First-principles data

compound & space group & case & method & remark & result \\
\hline
AuSn8Sb & C222, #21 & - & rSCAN & - & average DOS within approximately ±0.2 eV of the Fermi level 0.452 states/eV per atom \\
NbZrSi2O8 & Amm2, #38 & under 1.5 GPa & revPBE & doubtful & average DOS within approximately ±0.4 eV of the Fermi level 0.322 states/eV per atom \\
MgZnSe2 & Cm, #8 & - & r2SCAN & - & harmonic mean of the directional hole effective masses 0.442 m0 \\
Sr2AlSbO6 & Fm-3m & at 15 GPa & HSE06@PBE & - & computed lowest direct band-gap energy E_dir 4.622 eV \\